Computed values

Q: What does r2SCAN on r2SCAN+rVV10 geometries give for a surface C atom (bonded to 3 H, and to B of the adsorbate; 2.0 Å below the adsorbate-free surface's top heavy atom) beside reacted BF3 (split into CH3BF2 (with CH3 from the slab, with no bond to the surface) and F (on Si)) on amorphous SiO2 with 4.1 Si-CH3 groups/nm² (at a coverage of 0.69/nm²) (remark: one small patch, and a learned potential made the glass; other products may be lower)?
A: The Bader charge of C (ground state) is -0.74 e and the Bader charge of C (with the core hole, counting its charge) is -1.45 e.